Crystal  Space group  Case  Method  Remark  Formation energy [eV]
Ti3IrO  I4/mcm, No. 140  neutral Ti-site vacancy (14-fold site), 30-atom supercell, elemental reference states  optPBE-vdW  doubtful: it includes the strain energy of another functional's geometry  1.66
Na2CdGeO4  I-4, No. 82  neutral Ge-on-Cd antisite defect, 40-atom supercell, elemental reference states  MS1  doubtful: it includes the strain energy of another functional's geometry  0.75
HfTiFeIr  F-43m  neutral Hf vacancy, 32-atom cell, from the pure elements  SCAN+rVV10  doubtful: it includes the strain energy of another functional's geometry  4.13
HfSn2S3Se3  -  neutral S-site vacancy (next to 1 Hf and 2 Sn) in a sheet, 27-atom supercell, elemental reference states  TM  doubtful: it includes the strain energy of another functional's geometry  2.15
Mg6AuBi2  P-62m, No. 189  neutral Mg-on-Bi antisite defect, 27-atom supercell, elemental reference states  LDA  doubtful: it includes the strain energy of another functional's geometry  1.58
Pb8S3SeTe4  R-3m, No. 166  neutral Se-on-Pb antisite defect (next to 3 S and 3 Te), 32-atom supercell, elemental reference states  SG4  doubtful: it includes the strain energy of another functional's geometry  1.73
TiNbZn4  F-43m  neutral B interstitial, 24-atom cell, from the pure elements  PBEsol  -  1.26
SbBrCl3  P1, No. 1  neutral Cl-on-Br antisite defect (site 1 of 2), 30-atom supercell, elemental reference states  HSE06+D3(BJ)  doubtful: it includes the strain energy of another functional's geometry  -0.15
ZrTaCo4  F-43m  neutral Co vacancy, 24-atom cell, from the pure elements  PBEsol  -  2.46
Hf4Ru5Zn  P4/mmm  neutral Ru-on-Zn antisite, 40-atom cell, from the pure elements  PET-OMat-S (machine-learned potential)  -  1.22
Ca2AuCu3Ge4  P-4m2, No. 115  neutral Ca-site vacancy, 30-atom supercell, elemental reference states  PET-OMat-S (machine-learned potential)  -  3.13
Rh3NiAl6  P3m1, No. 156  neutral Rh-site vacancy (site 2 of 3), 30-atom supercell, elemental reference states  HSE06  doubtful: it includes the strain energy of another functional's geometry  2.56
CdZn5S3Se3  Cm  neutral Se vacancy (site 2 of 3), 36-atom cell, from the pure elements  PET-OMat-S (machine-learned potential)  -  3.54
Nb2Ru2Au  P4/mbm, No. 127  neutral Ru-on-Nb antisite defect, 30-atom supercell, elemental reference states  PBEsol  -  1.38
LaCu4Al8  Immm, No. 71  neutral La-on-Al antisite defect (site 2 of 4), 26-atom supercell, elemental reference states  LDA  doubtful: it includes the strain energy of another functional's geometry  1.63
La2ScGe2  P4/mbm, No. 127  neutral interstitial Ge, 30-atom supercell, elemental reference states  r2SCAN  -  -0.57
GaAl7As4Sb4  R3m, No. 160  neutral Sb-site vacancy (site 2 of 4), 48-atom supercell, elemental reference states  LDA  doubtful: it includes the strain energy of another functional's geometry  3.26
NaSr2RuO6  P2_1/c, No. 14  neutral Ru-site vacancy, 40-atom supercell, elemental reference states  SevenNet-0 (machine-learned potential)  -  11.21
YScB4  P6/mmm, No. 191  neutral C interstitial defect, 24-atom supercell, elemental reference states  TM  doubtful: it includes the strain energy of another functional's geometry  2.21
CaZnTeO5  C2/c, No. 15  neutral Zn-on-Te antisite defect, 32-atom supercell, elemental reference states  r2SCAN+D3(BJ)  doubtful: the cell isn't fully relaxed  6.85
PdAu3Ag5Sn3  P3m1  neutral Ag vacancy (site 3 of 5), 48-atom cell, from the pure elements  r2SCAN  -  1.13
Rb2KTlI4  P2/m  neutral K-on-Rb antisite (site 1 of 2), 32-atom cell, from the pure elements  r2SCAN+D3(BJ)  doubtful: it includes the strain energy of another functional's geometry  0.07
Pd4Zn2SnGe  P4/mmm, No. 123  neutral Zn-site vacancy (8-fold site), 32-atom supercell, elemental reference states  PBEsol  -  0.87
AuCu3  P63/mmc  neutral Cu vacancy, 24-atom cell, Au-rich  r2SCAN-L  doubtful: it includes the strain energy of another functional's geometry  0.51